DFT results

formula & system & theory & remark & result \\
\hline
Si(100)-(2×1), with one OH and one H on each dimer, and every OH on the same side of the row & Cl atom (bonded to Al; one of 3 alike) of intact adsorbed AlCl3, coverage 0.85 per nm² & r²SCAN ΔSCF on r²SCAN+rVV10 geometries & its lab check passed, but had no case like this & Cl 2p3/2 BE (vs. E_vac of the adsorbate-free surface, one-point calibration to experiment) 203.49 eV \\
α-cristobalite SiO2(101) with OSiMe3 and OH coverages of 2.4 and 2.4 nm⁻² & Cl atom (in BCl2; bonded to B; one of 2 alike) of reacted BCl3 (split into CH3BCl2 (with CH3 from the slab, with no bond to the surface) and Cl (on Si)), 0.61 nm⁻² coverage & HSE06 ΔSCF on r²SCAN+rVV10 geometries & its lab check passed, but had no case like this; one of several forms of this termination; other products may be lower & Cl 2p3/2 BE (vs. E_vac of the adsorbate-free surface, one-point calibration to experiment) 205.08 eV \\
clean NiSi(010) surface (indexed in Pnma with b as the shortest axis) & Cl atom (bonded to W, and to Ni of the surface) of intact adsorbed WOCl4, 0.89 nm⁻² coverage & r²SCAN ΔSCF on r²SCAN+rVV10 geometries & its lab check passed, but had no case like this; the thin slab distorts; the surface is metastable, as it has a lower form; at best metastable, as a reacted form is lower & EB(Cl 2p3/2) (EF = 0, calibrated to one experimental line) 198.61 eV \\
Ir(111)-(2×2)-O (θ = 1/4, fcc sites) & Cl atom (in Cl4Ta; bonded to Ta) of reacted TaCl5 (split into Cl4Ta (on Ir and O) and Cl (on Ir)), 0.98 nm⁻² coverage & r²SCAN ΔSCF on r²SCAN+rVV10 geometries & its lab check passed, but had no case like this; other products may be lower & EB(Cl 2p3/2) (EF = 0, calibrated to one experimental line) 197.90 eV \\
pristine tungsten (110) substrate & Cl atom (in ClSi; bonded to Si) of reacted SiCl4 (split into ClSi (on W) and 3 × Cl (on W)), 0.88 nm⁻² coverage & PBEsol ΔSCF on r²SCAN+rVV10 geometries & its lab check passed, but had no case like this; other products may be lower & EB(Cl 2p3/2) (EF = 0, calibrated to one experimental line) 199.16 eV \\
bare RuAl(110) & Cl atom (in Cl4Mo; bonded to Mo, and to Ru of the surface; one of 2 alike) of reacted MoCl5 (split into Cl4Mo (on Al and Ru) and Cl (on Al and Ru)), coverage 1.00 per nm² & r²SCAN ΔSCF on r²SCAN+rVV10 geometries & its lab check passed, but had no case like this; other products may be lower & EB(Cl 2p3/2) (EF = 0, calibrated to one experimental line) 198.51 eV \\
pristine ruthenium (0001) substrate & Cl atom (bonded to 3 Ru of the surface; one of 2 alike) of the adsorbed product of the step SiH2Cl* → SiH2* + Cl* (earlier: SiH2Cl2 dissociates at its bond to Cl), 0.99 nm⁻² coverage & PBEsol ΔSCF on r²SCAN+rVV10 geometries & its lab check passed, but had no case like this; two H had left the Si atom beforehand, which the equation doesn't show; the product may have lower forms & EB(Cl 2p3/2) (EF = 0, calibrated to one experimental line) 198.88 eV \\
pristine molybdenum (110) substrate & Cl atom (bonded to Hf, and to Mo of the surface; one of 3 alike) of intact adsorbed HfCl4, 0.89 nm⁻² coverage & RPBE ΔSCF on r²SCAN+rVV10 geometries & its lab check passed, but had no case like this & EB(Cl 2p3/2) (EF = 0, calibrated to one experimental line) 199.08 eV \\
clean (10-10)-oriented AlN surface & Cl atom (bonded to Al of the surface) of reacted MoO2Cl2 (split into ClMoO2 (on Al and N) and Cl (on Al)), 1.08 nm⁻² coverage & PBEsol ΔSCF on r²SCAN+rVV10 geometries & its lab check passed, but had no case like this; other products may be lower & Cl 2p3/2 BE (vs. E_vac of the adsorbate-free surface, one-point calibration to experiment) 202.87 eV \\
amorphous Al2O3 with 7.2 F per nm² & Cl atom (bonded to Al, and to Al of the surface) of intact adsorbed AlMe2Cl, coverage 0.90 per nm² & r²SCAN ΔSCF on r²SCAN+rVV10 geometries & its lab check passed, but had no case like this; one small patch, and a learned potential made the glass; the surface is metastable, as it has a lower form; a bond of the surface opens & Cl 2p3/2 BE (vs. E_vac of the adsorbate-free surface, one-point calibration to experiment) 205.85 eV \\
(0001) face of wurtzite-structure ZnO after hydroxylation, carrying 5.6 OH bridges per nm² & Cl atom (in ClH2Si; bonded to Si) of the adsorbed product of the step O-H* + SiH2Cl2 → O-SiH2Cl* + HCl, 0.92 nm⁻² coverage & HSE06 ΔSCF on r²SCAN+rVV10 geometries & its lab check passed, but had no case like this; the slab has an unscreened polarization field; the slab's own field lowers the top's lines by roughly 0.2 eV against the substrate's; the product may have lower forms & Cl 2p3/2 BE (vs. E_vac of the adsorbate-free surface, one-point calibration to experiment) 203.59 eV \\
hydroxylated monoclinic HfO2(-111) surface (2.3 terminal OH/nm², 2.3 bridging OH/nm²) & Cl atom (bonded to Si, and to Hf of the surface; Cl-Si 2.32 Å, Cl-surface Hf 2.68 Å) of intact adsorbed Si(nPr)Cl3, 0.76 nm⁻² coverage & r²SCAN ΔSCF on r²SCAN+rVV10 geometries & its lab check passed, but had no case like this; at best metastable, as a reacted form is lower & Cl 2p3/2 BE (vs. E_vac of the adsorbate-free surface, one-point calibration to experiment) 203.91 eV \\
pristine rhodium (111) substrate & Cl atom (bonded to 3 Rh of the surface) of reacted SiMeCl3 (split into CH3Cl2Si (on Rh) and Cl (on Rh)), 1.01 nm⁻² coverage & r²SCAN ΔSCF on r²SCAN+rVV10 geometries & its lab check passed, but had no case like this; other products may be lower & EB(Cl 2p3/2) (EF = 0, calibrated to one experimental line) 198.64 eV \\
bare anatase TiO2(101) & Cl atom (in Cl3MoO; bonded to Mo; Cl-Mo 2.25 Å) of reacted MoOCl4 (split into Cl3MoO (on O and Ti) and Cl (on Ti)), coverage 0.86 per nm² & HSE06 ΔSCF on r²SCAN+rVV10 geometries & its lab check passed, but had no case like this; other products may be lower & Cl 2p3/2 BE (vs. E_vac of the adsorbate-free surface, one-point calibration to experiment) 204.49 eV \\
pristine aluminum (111) substrate & Cl atom (in Cl2MoO2; bonded to Mo, and to Al of the surface) of reacted MoO2Cl2 (split into ClMo (on Al), 2 × O (on Al) and Cl (on Al)), 0.91 nm⁻² coverage & PBEsol ΔSCF on r²SCAN+rVV10 geometries & its lab check passed, but had no case like this; other products may be lower & EB(Cl 2p3/2) (EF = 0, calibrated to one experimental line) 198.88 eV \\
Si-terminated bare CoSi2(111) surface (outermost trilayer Si-Co-Si) & Cl atom (bonded to Ti, and to Si of the surface; one of 2 alike) of intact adsorbed TiCl4, 0.91 nm⁻² coverage & PBEsol ΔSCF on r²SCAN+rVV10 geometries & its lab check passed, but had no case like this; at best metastable, as a reacted form is lower & EB(Cl 2p3/2) (EF = 0, calibrated to one experimental line) 198.82 eV \\